Task: estimate the PBEsol ΔSCF on r2SCAN+rVV10 geometries result for a Si atom (in C3H7Cl2Si; bonded to C and 2 Cl, and to O of the surface) of reacted Si(nPr)Cl3 (split into C3H7Cl2Si (on O) and Cl (on Hf)) on amorphous HfO2 with 6.7 OH per nm² (coverage 0.84 per nm²) (remark: its lab check passed, but had no case like this; one small patch, and a learned potential made the glass; other products may be lower).
Answer: EB(Si 2p3/2) (adsorbate-free surface E_vac = 0, calibrated to one experimental line) 106.85 eV

Q: What does HSE06 ΔSCF on r2SCAN geometries give for F on O's site next to a vacancy of O in α-Al2O3 (R-3c) (charge -1, atom: O with 3 Al at 1.79 to 1.85 Å, 2.6 Å from the defect) (remark: such values missed their lab check)?
A: The binding-energy shift of the O 1s photoemission peak from its position in the defect-free material is -1.13 eV.

Q: What does ωB97M-V//ωB97X-D3(BJ) give for the gas-phase dissociation GeF(dmamp) → GeF + dmamp (dmamp: 1-dimethylamino-2-methyl-2-propoxo) (remark: not checked against measurements)?
A: The energy required to break the bond at T = 0 K is 4.73 eV.

Task: estimate the PBE0-D3(BJ)//ωB97X-D3(BJ) result for the reaction PtOBr2(g) + e⁻ → PtOBr⁺(g) + Br⁻(g) + e⁻ (remark: not checked against measurements; a ground state's spin is unsure).
Answer: thermodynamic threshold (T = 0 K) 8.71 eV

Task: estimate the r2SCAN meta-GGA result for an osmium dopant on a silicon site (OsSi) in β-Si3N4 (#176) (M_tot = 0 μ_B at q = -2, M_tot = 1 μ_B at q = -3) (remark: one charge is never the lowest (negative U); the spin is unsure; such values missed their lab check).
Answer: lattice relaxation energy in charge state -2, starting from the relaxed structure of charge state -3 1.17 eV, Huang-Rhys parameter for charge state -2, from the relaxed geometry of charge state -3 25, effective vibrational energy ħΩ of the charge -2 state along the -2/-3 configuration coordinate 40 meV, lattice relaxation energy in charge state -3, starting from the relaxed structure of charge state -2 0.85 eV, Huang-Rhys parameter for charge state -3, from the relaxed geometry of charge state -2 21 and effective vibrational energy ħΩ of the charge -3 state along the -2/-3 configuration coordinate 33 meV

Q: What does r2SCAN ΔSCF on r2SCAN+rVV10 geometries give for a surface Ru atom (bonded to 9 Ru, and to O and C of the adsorbate; level with the adsorbate-free surface's top heavy atom) beside reacted tricarbonyl(2,3-dimethylbutadiene)ruthenium (split into C8H10O2Ru (on Ru) and CO (on Ru)) on clean Ru(0001) (areal coverage of 0.99 per square nanometer) (remark: its lab check passed, but had no case like this; other products may be lower)?
A: The binding energy of the Ru 3d5/2 photoemission line (zero at the Fermi level, calibrated using one measured line) is 279.86 eV, the Ru 3d5/2 relative binding energy (substrate line set to zero) is -0.13 eV, the Ru 3d5/2 BE shift from the substrate line (initial-state part only) is -0.08 eV and the final-state (screening) contribution to the Ru 3d5/2 binding energy shift from the substrate line is -0.05 eV.

Q: What does rev-vdW-DF2 give for cod adsorbed on Si-terminated IrSi(011) (axes b < a < c) (cod: 1,5-cyclooctadiene) (remark: this method missed its lab check on binding energies)?
A: The harmonic-oscillator adsorption free energy at 10 Pa, 200 °C is -0.33 eV, the harmonic-oscillator adsorption free energy at 10 Pa, 300 °C is -0.01 eV and the harmonic-oscillator adsorption free energy at 10 Pa, 400 °C is 0.31 eV.

Task: estimate the RPBE + harmonic transition-state theory on rescaled r2SCAN geometries and vibrations result for a single H atom inserted into amorphous TiSi (without quantum tunnelling, averaged across cells) (remark: not checked against measurements; for H in metallic glasses such barriers are mostly above the measured ones; a learned potential made the glass; may be off by several orders of magnitude).
Answer: decadic logarithm of the 25 °C diffusion constant in m²/s -23.9, decadic logarithm of the 100 °C diffusion constant in m²/s -20.3 and decadic logarithm of the 400 °C diffusion constant in m²/s -14.1

Q: What does r2SCAN+rVV10 give for a rearranged form of bare β-Ga2O3(010), after replacing 5.1 O per nm² by S (A = 1.37 nm² per surface cell)?
A: The vacuum-referenced VBM of the slab's upper half is -6.89 eV and the lowest unoccupied state in the upper half of the slab, referenced to the vacuum level is -4.27 eV.

Task: estimate the HSE06 on r2SCAN+rVV10 geometries result for an antiparallel bilayer of MoSe2 in AbA CbC stacking (registry given bottom first, anions in caps) (remark: not checked against measurements).
Answer: calculated energy gap 1.81 eV

Q: What does transition-state theory on HSE06-D3(BJ)//r2SCAN+rVV10 give for the reaction O-H* + Ru(EtCp)2 → O-Ru(EtCp)* + EtCpH (Ru(EtCp)2 = bis(ethylcyclopentadienyl)ruthenium) at a full inhibitor layer of acetic acid (bound by AcOH + OH* → C2H3O2* + H2O; 3.4 per nm²) on a-SiO2 with a surface OH coverage of 4.1 per nm² (1.45 nm² slab cell, gas phase at 10 Pa) (remark: not checked against measurements; one patch of a glass that a learned potential made; the slab has a lower form; with estimated vibrations)?
A: The log10 of the net rate per site in s⁻¹ at 150 °C, ignoring competing reactions is -32.2, the log10 of the net rate per site in s⁻¹ at 250 °C, ignoring competing reactions is -26.7 and the log10 of the net rate per site in s⁻¹ at 350 °C, ignoring competing reactions is -22.9.

Task: estimate the r2SCAN on r2SCAN+rVV10 geometries result for free-standing α-Al2O3 in the corundum structure (R-3c, (10-10) slab, thickness = 8 cation layers) (indexed on a 4.8 × 4.8 × 13.0 Å cell, 2×1 cell, bare, doped with 1 Y for Al per 123 Å² cell, dopants in the second cation layer) (remark: the same calculation in r2SCAN+rVV10 missed its lab check).
Answer: Y segregation energy relative to the slab centre (negative if favourable) -2.770 eV per Y

Task: estimate the r2SCAN meta-GGA result for slip by 1/3[-1100] on the (0001) plane in SiC (#186) (4H polytype, glide set, n = 10×10²⁰ cm⁻³ (free electrons)) (remark: not checked against measurements).
Answer: unstable SFE with out-of-plane relaxation only 3052 mJ/m², fractional slip displacement at the energy maximum, relaxed only along the plane normal 0.5, theoretical shear strength from the maximum slope of the γ-surface slip path, with relaxation only perpendicular to the slip plane 54.65 GPa and generalized stacking fault energy (GSFE) at the end of the slip path, relaxed only normal to the fault plane -37.0 mJ/m²

Task: estimate the optB88-vdW//rev-vdW-DF2 result for SiH2I2 adsorbed on Si-terminated CoSi2(111) precovered with 4.0 (Cp) per nm² (lateral cell area: 1.49 nm²) (remark: the same calculation in rev-vdW-DF2 missed its lab check on clean surfaces; the clean surface's cell may differ in width).
Answer: shift in adsorption energy vs. the clean surface (positive if weaker) -0.10 eV

Q: What does r2SCAN+rVV10//rev-vdW-DF2 give for CH3NH2* → CH3NH* + H* on the Si-terminated (10-11) surface of hexagonal MoSi2 (remark: the same calculation in rev-vdW-DF2 missed its lab check)?
A: The activation energy from the adsorbed reactant is 0.99 eV and the transition-state energy referenced to the vapor-phase reactant is -0.45 eV.

Q: What does HSE06 on r2SCAN geometries give for an O atom (bonded to 1 In and 2 Ga; 3.54 Å from the defect) at an O vacancy (charge 0; the missing O was bonded to 1 In and 2 Ga; nearest metals Ga at 1.6 Å, In at 2.2 Å, Ga at 3.1 Å, Ga at 3.7 Å and In at 3.8 Å) in amorphous In-Ga oxide (In:Ga = 1:1) (remark: such values missed their lab check; a learned potential made the glass)?
A: The oxygen-17 quadrupolar coupling C_Q is 5.65 MHz.